Task: estimate the r2SCAN result for AsCrNb₁₀Te₁₅V (Pm, No. 6) (remark: the magnetic order is undecided).
Answer: magnetic moment per atom 0.0 μ_B/atom

Task: estimate the r2SCAN+rVV10 result for KMg₄N₂NaP₄Th₂ (P4mm, No. 99).
Answer: magnetic moment per atom 0.0 μ_B/atom

Task: estimate the r2SCAN+rVV10 result for Be₁₀Se₁₁ (C2/m, No. 12).
Answer: magnetic moment per atom 0.0 μ_B/atom

Task: estimate the r2SCAN result for AlN₂V (P6₃/mmc, No. 194).
Answer: magnetic moment per atom 0.0 μ_B/atom

Task: estimate the r2SCAN result for AlOZr₃ (Pm-3m, No. 221) (remark: the magnetic order is undecided).
Answer: magnetic moment per atom 0.2 μ_B/atom

Q: What does r2SCAN give for La₃NSb (Pm-3m, No. 221)?
A: The magnetic moment per atom is 0.0 μ_B/atom.

Task: estimate the r2SCAN result for Al2Si34C35O (Amm2).
Answer: magnetic moment per atom 0.0 μ_B/atom

Q: What does r2SCAN give for TaGa2Al (I4/mmm)?
A: The magnetic moment per atom is 0.0 μ_B/atom.